Computed values

[r²SCAN] Mg at the Σ13 (31-40)[0001] symmetric tilt grain boundary in hcp Ru, substituting for Ru 2.5 Å from the boundary plane, one solute atom per 0.83 nm² (remark: this method missed its lab check): segregation energy from a substitutional site in bulk Ru (negative if bound) = -0.60 eV
[r²SCAN] Al at the coincidence-site interface formed by Ru(0001) and wurtzite-type AlN(000-1) with N termination, substituting on the most open Ru site, one solute atom per 0.76 nm², matched at 4:3 surface cells, rotated by 30°, AlN strained by 0.5% and 0.5% (remark: not checked against measurements; an idealized interface, with no sites tried inside the AlN): segregation energy from a substitutional site in bulk Ru (negative if bound) = -0.61 eV
[r²SCAN] Pt at the coincidence interface between Ru(0001) and bcc Ta(110), substituting on the most open Ru site, one solute atom per 0.76 nm², matched at 6:5 surface cells, rotated by 19.5°, Ta strained by 0.2% and -1.8% (remark: not checked against measurements; an idealized interface, with no sites tried inside the Ta): segregation energy from a substitutional site in bulk Ru (negative if bound) = -0.40 eV
[r²SCAN] chromium at the coincidence-lattice interface of ruthenium (0001) with the nitrogen-terminated (111) face of TiN, substituting on the most compressed Ru site, one solute atom per 1.01 nm², matched at 16:13 surface cells, rotated by 13.9°, TiN strained by 0.3% and 0.3% (remark: not checked against measurements; an idealized interface, with no sites tried inside the TiN): segregation energy from a substitutional site in bulk Ru (negative if bound) = -1.03 eV